SevenNet-l3i5 (machine-learned potential) predicts that Al4NiZn3 [P4/mmm] has a minimum optical phonon frequency ω$_{min}$ at the Γ point (imaginary modes negative) of 21.73 cm^-1.

PBEsol gives Fe$_{2}$CoPt$_{2}$Ni [P4mm] a minimum optical phonon frequency ω$_{min}$ at the Γ point (imaginary modes negative) of 68.33 cm^-1.

r2SCAN gives Ga$_{3}$AlPAs$_{3}$ [R3m] a minimum optical phonon frequency ω$_{min}$ at the Γ point (imaginary modes negative) of 53.93 cm^-1.

MACE-MPA-0 (machine-learned potential) gives MgCrCl6 [R-3] a minimum optical phonon frequency ω$_{min}$ at the Γ point (imaginary modes negative) of 78.92 cm^-1.

rVV10 gives IF$_{3}$ [Cmc2$_{1}$] (under 4 GPa pressure) a minimum optical phonon frequency ω$_{min}$ at the Γ point (imaginary modes negative) of 45.31 cm^-1.

HSEsol predicts that ScInW$_{2}$N$_{6}$ [Pm] has a minimum optical phonon frequency ω$_{min}$ at the Γ point (imaginary modes negative) of 56.84 cm^-1.

r2SCAN gives ZrTiNi$_{2}$Ge$_{4}$ [P4mm] (under 15 GPa pressure) a minimum optical phonon frequency ω$_{min}$ at the Γ point (imaginary modes negative) of 113.6 cm^-1.

r2SCAN gives Ti$_{2}$PdAg [Fm-3m] (at the lattice parameters of Sc$_{2}$PdAg) a minimum optical phonon frequency ω$_{min}$ at the Γ point (imaginary modes negative) of 12.64 cm^-1.

EAM (force field) predicts that D019 WCo3 [P63/mmc] has a minimum optical phonon frequency ω$_{min}$ at the Γ point (imaginary modes negative) of -90.02 cm^-1.

HSE06 gives Na1 Rb1 S4 Sb2 [C2] a minimum optical phonon frequency ω$_{min}$ at the Γ point (imaginary modes negative) of -31.91 cm^-1.

HSE06 gives ZnPbF$_{6}$ [R-3] a minimum optical phonon frequency ω$_{min}$ at the Γ point (imaginary modes negative) of 89.60 cm^-1.

HSE06 predicts that Ta$_{4}$AlW$_{5}$ [P4/mmm] has a minimum optical phonon frequency ω$_{min}$ at the Γ point (imaginary modes negative) of 41.15 cm^-1.

PBEsol gives Hg$_{3}$Zn$_{4}$Se$_{7}$ [R3] a minimum optical phonon frequency ω$_{min}$ at the Γ point (imaginary modes negative) of 30.42 cm^-1.

PBEsol predicts that Sc2PtAg [P4/mmm] (on the lattice of Sc2NiAg) has a minimum optical phonon frequency ω$_{min}$ at the Γ point (imaginary modes negative) of 90.49 cm^-1.

r2SCAN predicts that CdHgSeTe [Pm] (+0.8% uniaxial deformation along [001]) has a minimum optical phonon frequency ω$_{min}$ at the Γ point (imaginary modes negative) of 18.54 cm^-1.

HSE06 gives Cs$_{3}$RbNa$_{2}$Sb$_{2}$ [P3m1] a minimum optical phonon frequency ω$_{min}$ at the Γ point (imaginary modes negative) of 31.03 cm^-1.

rVV10 gives WZrMo$_{2}$S$_{8}$ [P-6m2] a minimum optical phonon frequency ω$_{min}$ at the Γ point (imaginary modes negative) of 16.27 cm^-1.

PBEsol gives PdAuSn [F-43m] a minimum optical phonon frequency ω$_{min}$ at the Γ point (imaginary modes negative) of 112.8 cm^-1.

PET-OMat-S (machine-learned potential) predicts that TaNi$_{5}$ [Cmmm] ((001) in-plane biaxial strain of -1.5%) has a minimum optical phonon frequency ω$_{min}$ at the Γ point (imaginary modes negative) of 145.0 cm^-1.

N12 gives FrRbK$_{2}$OI$_{2}$ [I4mm] a minimum optical phonon frequency ω$_{min}$ at the Γ point (imaginary modes negative) of 28.60 cm^-1, a ⟨ε$_{∞}$⟩ of 2.955 and an orientationally averaged refractive index in the long-wavelength limit of 1.719.

PBEsol predicts that La$_{3}$AlS [Pm-3m] (at the lattice parameters of La$_{3}$ScS) has a minimum optical phonon frequency ω$_{min}$ at the Γ point (imaginary modes negative) of -30.87 cm^-1.

PBEsol gives CuNiSn [P4/nmm] a minimum optical phonon frequency ω$_{min}$ at the Γ point (imaginary modes negative) of 91.33 cm^-1, an ab-plane electron-phonon resistivity at 300 K of 8.981 μΩ-cm, a ρ$_{c}$ (phonon-limited, 300 K) of 6.924 μΩ-cm, a λ$_{ep}$ of 0.270 and an electron mean free path at 300 K of 11.12 nm.

PBEsol gives La$_{2}$BiO$_{2}$ [I4/mmm] (+1.12% [001]/[100] shear strain) a minimum optical phonon frequency ω$_{min}$ at the Γ point (imaginary modes negative) of 61.30 cm^-1.

rev-vdW-DF2 gives La$_{3}$BiAs$_{2}$ [Immm] a minimum optical phonon frequency ω$_{min}$ at the Γ point (imaginary modes negative) of 63.04 cm^-1.